{"compound": "GaN", "system": "Mg–vacancy complex (Mg_Ga–V_N), charge +1, spin 1/2, about Cs symmetry, nucleus: Ga with 3 N at 1.89 to 1.90 Å, with the most spin, mean of 2 alike", "method": "PBEsol on HSE06 geometries", "remark": "this charge is never the stable one", "⁶⁹Ga quadrupole coupling constant [MHz]": 76.0, "integrated spin magnetization in the atom's Voronoi volume [electrons]": 0.164}
{"compound": "InGaZnO4", "space_group": "P2/m", "system": "Sn on In's site next to a vacancy of Zn, Ga and Zn ordered in rows, charge 0, spin 1/2, on the In site with 6 O at a mean 2.19 Å, about C1 symmetry, nucleus: Ga with 5 O at 1.86 to 2.17 Å, 1.89 Å from the atom with the most spin", "method": "DD-PBE0 on HSE06 geometries", "remark": "this charge is never the stable one", "⁶⁹Ga quadrupole coupling constant [MHz]": -14.5, "integrated spin magnetization in the atom's Voronoi volume [electrons]": -0.009}